DFT results

According to r2SCAN ΔSCF on r2SCAN+rVV10 geometries, a surface Hf atom (bonded to 6 O; 0.9 Å below the adsorbate-free surface's top heavy atom) beside intact adsorbed hexafluorobutadiene on bare monoclinic-phase HfO2 (001) substrate (coverage = 0.95/nm2) (remark: its lab check passed, but had no case like this; the surface is metastable, as it has a lower form; at best metastable, as a reacted form is lower; a bond of the surface opens; less sure for a transition metal in a compound) has a core-level Hf 4f7/2 binding-energy shift (relative to the substrate's own line) of 0.02 eV, an initial-state part of the Hf 4f7/2 shift (relative to the substrate's own line) of -0.14 eV and a final-state (screening) part of the Hf 4f7/2 shift (relative to the substrate's own line) of 0.16 eV.